Simulation summary

formula  symmetry  case  method  result
trigonal AgAuSn2  P-3m1, no. 164  lattice fixed to that of AgCuSn2  PBE  mean distance to the nearest neighbour 2.760 Å; mean distance from the Au site to its 8 nearest neighbours 2.781 Å
GeSiN2O  Cm  +2.4% uniaxial strain along [001]  PBEsol  lattice constant a 5.626 Å; lattice constant b 9.077 Å; lattice constant c 5.114 Å; density 3.681 g/cm³; mean distance to the nearest neighbour 1.715 Å; shortest distance from Si to its first shell of neighbours 1.638 Å
cubic Cs3Sb  Fm-3m  -  GLLB-SC  hole mass (harmonic mean over directions) 0.982 m_e
PdTe2  P-3m1  +1.12% shear strain between [1-100] and [0001]  PBEsol  lowest optical phonon at the zone centre (negative if imaginary) 75.04 cm⁻¹